crystal; symmetry; case; functional; remark; result
calcium titanate-type magnesium aluminate; -; Mg-on-Al antisite (Mg_{Al}); r2SCAN with HSE06 band edges; further charges may be stable; emission FWHM at 300 K for electron capture in charge state 0 0.81 eV
monoclinic Sr4Ga2O7; P2_1/c; neutral O vacancy (V_{O}), site 4e at 0.5 0.68 0.67, O-rich; r2SCAN meta-GGA; -; "unrelaxed defect formation energy 5.07 eV; total magnetic moment change ΔM 0.0 Bohr magnetons"
perovskite YGaO3; -; Ga vacancy (V_{Ga}), in the growth that favours it most; r2SCAN with HSE06 band edges; further charges may be stable; "formation energy E_f of the defect with charge +1 for a Fermi level at the top of the valence band 3.95 eV; formation energy E_f of the defect with charge -1 for a Fermi level at the top of the valence band 7.14 eV; formation energy E_f of the defect with charge -2 for a Fermi level at the top of the valence band 8.26 eV; formation energy E_f of the defect with charge -3 for a Fermi level at the top of the valence band 10.04 eV"
Cu2InAlSe4; I-42m; Nd on In's site, in the growth that favours it most; r2SCAN with HSE06 band edges; -; formation energy ΔE_f with the Fermi level at the center of the bandgap 1.04 eV
monoclinic Cu2TiS3 (20-1); C2/m; S termination above S and Ti, from the bulk band edges; HSE06 hybrid DFT; -; VBM depth below vacuum 5.87 eV
LaTi0.125Ga0.875O3; Pnma; random alloy; r2SCAN+U; -; average magnitude of the local Ti spin moment (atomic spheres) 0.66 Bohr magnetons
cubic MgHf3N4 (100); Pm-3m; Hf2N2 termination above MgHfN2 and, on the other side, MgHfN2 termination above Hf2N2; r2SCAN meta-GGA; -; "avg. surface energy γ_s 1.61 J/m^2; half the trace of the mean surface stress tensor (tensile positive) 4.1 N/m"
trigonal AsTeCl; P3m1; -; r2SCAN+rVV10; -; "calculated monolayer band gap 1.95 eV; calculated minimum direct band gap of the monolayer 2.28 eV"
orthorhombic perovskite scandium aluminate; -; F at the O position (F_{O}), site 4c at 0.46 0.25 0.62; r2SCAN with HSE06 band edges; further charges may be stable; "number of unpaired electrons (q = +1) 0.00; number of unpaired electrons (q = 0) 1"
rhombohedral As2Se2S (0001); R-3m; Se termination above As, from the bulk band edges; HSE06 hybrid DFT; -; EA 4.46 eV
tetragonal MnNi6Ge (100); P4/mmm; a half-occupied layer of NiGe termination above 2 Ni; r2SCAN meta-GGA; -; "Ni surface-atom displacement along the outward normal, referenced to the slab center -0.11 Å; Ge surface-atom displacement along the outward normal, referenced to the slab center -0.13 Å"
Sc2WO6; P42/mnm; interstitial Sc; r2SCAN with HSE06 band edges; further charges may be stable; "trap level E_t − E_v (3+/2+) 2.96 eV; trap depth E_c − E_t (3+/2+) 0.98 eV"